Calculated properties

Sr3Ru2O7 (I4/mmm), -2.4% biaxial strain in the (001) plane, other dimensions held by r2SCAN → magnetic moment per atom 0.33 Bohr magnetons per atom
PuOF (P4/nmm) by HSE06 → magnetic moment per atom 1.67 Bohr magnetons per atom
Fe2Ta (Fd-3m, cubic) by PBEsol → magnetic moment per atom 0.77 Bohr magnetons per atom
BrNiO3Sr2 (P4/nmm, tetragonal) by PBEsol → magnetic moment per atom 0.13 Bohr magnetons per atom
Fe7Pd (I4/mmm, tetragonal), in the Fe7Ni lattice by HSE06 → magnetic moment per atom 2.51 Bohr magnetons per atom
FeCo2Ni (I-4m2), +1.6% biaxial strain in the (001) plane by TM → magnetic moment per atom 1.63 Bohr magnetons per atom
MnPd7 (Cmmm, orthorhombic) by optPBE-vdW → magnetic moment per atom 0.60 Bohr magnetons per atom
AlFe2Zn (I4/mmm, tetragonal), FM by HSE06 → magnetic moment per atom 1.31 Bohr magnetons per atom